DFT results

When HfCu2Al in Fm-3m (on the lattice of TiCu2Al) is calculated with PBEsol, the phonon-limited resistivity at 300 K is 11.3 μΩ cm.
We ran PBEsol on tetragonal LaGeAl3 in I4mm and found that its phonon-limited resistivity at 300 K is 21.8 μΩ cm.
When cubic AlCu2Ti in F-43m is calculated with PBEsol, the phonon-limited resistivity at 300 K is 30.7 μΩ cm.
We ran r2SCAN on cubic Sn2Sc6C in Fm-3m (in the Sc6Sn2O lattice) and found that its phonon-limited resistivity at 300 K is 49.4 μΩ cm.
We ran r2SCAN on tetragonal GaPd2AlSr in I-4m2 and found that its phonon-limited resistivity at 300 K is 13.9 μΩ cm.
We ran PBEsol on orthorhombic NiPdSi2 in Pmn2_1 and found that its phonon-limited resistivity at 300 K is 13.0 μΩ cm.
We ran r2SCAN on tetragonal Ga2ZnMgSr in I-4m2 and found that its phonon-limited resistivity at 300 K is 13.8 μΩ cm.
When rhombohedral Mo3Ta4 in R-3m is calculated with r2SCAN, the phonon-limited resistivity at 300 K is 10.8 μΩ cm.
We ran r2SCAN on MgAl2Si2 in P-3m1 (remark: doubtful) and found that its phonon-limited resistivity at 300 K is 74.8 μΩ cm.
We ran PBEsol on trigonal Ga3SbTe2 in P-3m1 and found that its phonon-limited resistivity at 300 K is 16.5 μΩ cm.
When tetragonal AlRu3Ti4 in P4/mmm is calculated with r2SCAN, the phonon-limited resistivity at 300 K is 61.2 μΩ cm.
We ran PBEsol on trigonal RuNb3N4 in P-3m1 and found that its phonon-limited resistivity at 300 K is 74.9 μΩ cm.
When Ta2TiMoP4 in P3m1 is calculated with PBEsol (remark: doubtful), the phonon-limited resistivity at 300 K is 58.6 μΩ cm.
We ran PBEsol on tetragonal Pd2SrGe2 in I4/mmm and found that its phonon-limited resistivity at 300 K is 30.3 μΩ cm.
We ran r2SCAN on monoclinic ordered Hf0.5Ti0.5GeSi in C2 and found that its phonon-limited resistivity at 300 K is 13.9 μΩ cm.
We ran PBEsol on cubic ZnIrSc2 in Fm-3m and found that its phonon-limited resistivity at 300 K is 17.5 μΩ cm.
When Mg3Y in I4/mmm is calculated with PBEsol, the phonon-limited resistivity at 300 K is 29.1 μΩ cm.
We ran r2SCAN on NbMoSi2 in P3m1 (on the lattice of NbMoAs2) (remark: doubtful) and found that its phonon-limited resistivity at 300 K is 96.5 μΩ cm.
When LaMg2Si2 in I4/mmm is calculated with PBEsol, the phonon-limited resistivity at 300 K is 17.8 μΩ cm.
When orthorhombic NbW3 in Pmm2 is calculated with r2SCAN, the phonon-limited resistivity at 300 K is 44.2 μΩ cm.
We ran PBEsol on hexagonal Pd3W in P6_3/mmc and found that its phonon-limited resistivity at 300 K is 22.1 μΩ cm.
We ran r2SCAN on Zr2AuAl3 in R-3m and found that its phonon-limited resistivity at 300 K is 46.7 μΩ cm.
When Mg2AuAg in P4/mmm is calculated with PBEsol, the phonon-limited resistivity at 300 K is 5.0 μΩ cm.
We ran PBEsol on orthorhombic RuW in Cmmm (in the TaRu lattice) and found that its phonon-limited resistivity at 300 K is 20.9 μΩ cm.